{"compound": "Rb2CdI3Cl", "space_group": "Immm", "method": "r²SCAN", "remark": "doubtful", "hole conductivity effective mass (directional harmonic mean) [m_0]": 1.413}
{"compound": "Cd2GeSiAs2P2", "space_group": "C2", "method": "TASK", "hole conductivity effective mass (directional harmonic mean) [m_0]": 0.251}
{"compound": "BaBeSnO4", "space_group": "Cm", "method": "r²SCAN", "hole conductivity effective mass (directional harmonic mean) [m_0]": 2.728}
{"compound": "KIrS2", "space_group": "P-3m1", "method": "LDA (VWN)", "hole conductivity effective mass (directional harmonic mean) [m_0]": 0.915}
{"compound": "Li2SnGeS4", "space_group": "I-42m", "method": "r²SCAN", "hole conductivity effective mass (directional harmonic mean) [m_0]": 0.747}
{"compound": "BaCaPBr", "space_group": "R3m", "method": "WC+SOC", "hole conductivity effective mass (directional harmonic mean) [m_0]": 0.805}
{"compound": "Au2GeS3", "space_group": "Cmc2_1", "method": "LDA", "hole conductivity effective mass (directional harmonic mean) [m_0]": 0.676}
{"compound": "PbMg4S3Se2", "space_group": "C2/m", "method": "LDA", "hole conductivity effective mass (directional harmonic mean) [m_0]": 0.415}
{"compound": "ordered Mg0.5Hg0.5S", "space_group": "R-3m", "method": "PBEsol", "hole conductivity effective mass (directional harmonic mean) [m_0]": 0.965, "elastic stiffness coefficient c11 [GPa]": 54.40, "elastic stiffness coefficient c12 [GPa]": 27.01, "elastic stiffness coefficient c13 [GPa]": 33.40, "elastic stiffness coefficient c33 [GPa]": 197.0}
{"compound": "RbIBr2", "space_group": "R-3m", "method": "r²SCAN", "hole conductivity effective mass (directional harmonic mean) [m_0]": 1.348}
{"compound": "FeBiTe", "space_group": "P2_1/c", "method": "r²SCAN", "hole conductivity effective mass (directional harmonic mean) [m_0]": 0.514}
{"compound": "ZnHgTi2O6", "space_group": "R3", "method": "vdW-DF3-opt2", "hole conductivity effective mass (directional harmonic mean) [m_0]": 1.480, "frequency of the highest optical mode at Γ in the computed cell [1/cm]": 668.8}
{"compound": "CuBS2", "space_group": "P2_1", "method": "AK13", "hole conductivity effective mass (directional harmonic mean) [m_0]": 1.682}
{"compound": "FrRbKH3", "space_group": "C2/m", "method": "r²SCAN+rVV10", "hole conductivity effective mass (directional harmonic mean) [m_0]": 0.822, "enthalpy of mixing ΔH_mix from the P-3m1 end members FrK2H3 and FrRb2H3 [meV/atom]": 2.540}
{"compound": "Fr5HCl4", "space_group": "I4/m", "method": "PBEsol", "remark": "doubtful", "hole conductivity effective mass (directional harmonic mean) [m_0]": 2.090}
{"compound": "Cs3LaSc2S6", "space_group": "Cm", "method": "PBEsol", "remark": "doubtful", "hole conductivity effective mass (directional harmonic mean) [m_0]": 0.709}